DFT results

Crystal, Space group, Case, measured, Theory, Remark, Result
fcc nickel, -, -, "ordered moment = 0.6 μB (fcc, for Ni, 0 K, neutron diffraction)", DFT (r2SCAN), -, density of states within about 0.2 eV of the Fermi level 1.321 states/eV per atom; mean Fermi velocity 3.336 10⁵ m/s; spin polarisation near the Fermi level -77.92 %; largest spin moment on one atom 0.739 μB
cubic MgTa, Pm3̄m, -, -, MACE-MPA-0 (machine-learned potential), doubtful: the cell is unstable against strain in DFT, elastic constant C11 69.28 GPa; elastic constant C12 122.2 GPa; elastic constant C44 97.31 GPa
monoclinic ordered CdS₀.₈Se₀.₂, Cm, +2% (010) biaxial strain, -, DFT (PBEsol), -, mean electron mass 0.09 m_e
trigonal Cd₂PI, P3m1, "under biaxial strain of -2.4% in the (0001) plane, other dimensions fixed", -, rev-vdW-DF2, -, "energy relative to the unstrained cell 12.68 meV/atom; mean in-plane stress, positive in tension -2.609 GPa"
rock-salt muriate of potash, Fm3̄m, -3.6% (001) biaxial strain, "unstrained KCl (sylvite, Fm-3m): density = 1.99 g/cm³ (specific gravity)", DFT (PBE), -, density 2.023 g/cm³; mean distance to the nearest neighbour 3.076 Å; shortest distance from K to its first shell of neighbours 3.076 Å; longest distance from K to its first shell of neighbours 3.233 Å; strain normal to the (001) plane 1.307 %
orthorhombic Ga₁₀Pt₂ScY, Pmmm, -, -, PET-OMat-S (machine-learned potential), -, volume 18.5 Å³/atom
trigonal ReSnW₂S₈, P3m1, -, -, LAK, -, computed band gap 0.00 eV
monoclinic GeSi₂O₆, C2, +2% (001) biaxial strain, -, DFT (PBE), -, volume 14.2 Å³/atom
triclinic ReSb₄, P1̄, -1% (100) biaxial strain, -, DFT (PBE), -, density of states within about 0.2 eV of the Fermi level 0.348 states/eV per atom
Cr3TaCN3, P3m1, +0.8% uniaxial strain along [0001], -, DFT (PBEsol), -, volume 8.7 Å³/atom
SnSi2O6, C2, -, -, GW (G0W0 from PBE), -, computed smallest direct gap 6.345 eV
HfZr3O8, P-4m2, +1.6% uniaxial strain along [110], -, DFT (PBEsol), doubtful, hole mass (harmonic mean over directions) 1.428 m_e